Al5Co2Ti (I4/mmm) / r²SCAN / C11: 264 GPa / C12: 83.9 GPa / C13: 89.1 GPa / C33: 221 GPa / C44: 115 GPa / C66: 134 GPa
SrBaGe (Pnma), hole carriers / HSE06 + spin-orbit coupling / peak thermoelectric power factor per relaxation time at 900 K: 17 ×10¹⁰ W/(m K² s)